Computed values

wurtzite GaN in P63mc, B on Ga's site next to P on N's site, charge 0 | r2SCAN (remark: such values missed their lab check) | average change in nitrogen 1s binding energy from its perfect-crystal value for 3 atoms 2.1 Å from the defect center (initial-state approximation): 0.26 eV | initial-state shift in N 1s core-electron binding energy (ΔCEBE) from its perfect-crystal value, for a single atom 3.2 Å from the defect center: -0.15 eV